First-principles data

Within vdW-DF2, ZrHf7C4S2O2 in Pm, #6 (remark: doubtful: it includes the strain energy of another functional's geometry) is found to have a mixing energy relative to Zr4C2SO and Hf4C2SO in the R-3m structure of -2.682 meV per atom.